Computed values

rhombohedral AgNi3PdSn [R3m] by PBEsol => calculated band gap 0.00 eV
tetragonal Ba2IrO4 (100) surface [I4/mmm], slab thickness = 10.0 Å by r2SCAN => work function 3.17 eV
trigonal Sn3S5Se [P31m], 2D sheet, 2-layer-thick film by HISS (remark: doubtful) => E_vac − E_CBM 4.89 eV
tetragonal Ag4Al3 (001) surface [I4/mmm], slab thickness = 13.9 Å by PBEsol => DOS near EF (about ±0.2 eV) 0.471 states/eV per atom
Mg4NiB15 [Cm], middle pair by LDA (remark: doubtful: it includes the strain energy of another functional's geometry) => defect–defect interaction energy (negative if attractive) -0.374 eV
ZnHfN2 [P3m1], Si substituting for N (6-fold site), 1 in 18 by DD-RSH-CAM => calculated E_LUMO − E_HOMO 1.128 eV, cell spin magnetic moment 1 μB, largest single-site spin moment (m_max) 0.234 μB
dizirconium carbide (Zr2C), thin (001)-oriented layer, ~9 Å thick, outermost Zr replaced by Hf by vdW-DF3-opt1 => work function 3.87 eV
tetragonal ScZrTi2P2 [I4mm], substitutional chlorine on the phosphorus site (next to 4 Sc, 4 Ti and 1 Zr), substitution level 1/10 by HSE06 => DOS near EF (about ±0.4 eV) 0.449 states/eV per atom
orthorhombic Cs2TiSb2 [Ibam] by PBEsol0 => calculated largest Eg near the Fermi energy 1.191 eV, calculated E_LUMO − E_HOMO 1.191 eV
hexagonal Ag3Cu [P-6m2], substitutional platinum on the copper site, substitution level 1/9 by r2SCAN => average bond length at the dopant site (12 nearest neighbors) 2.778 Å, volume change per atom 0.497 %
Ti2WMoSe8 [Imm2], Sb substituting for Se (site 3 of 4), 1 in 16 by r2SCAN+D3(BJ) => lattice constant a 3.358 Å, lattice parameter b 26.35 Å, c-axis length 5.817 Å, average bond length at the dopant site (3 nearest neighbors) 2.903 Å, volume change per atom 1.029 %
orthorhombic Sc3Se2S (100) surface [Immm], slab thickness = 3.7 Å by r2SCAN+SOC => work function 3.19 eV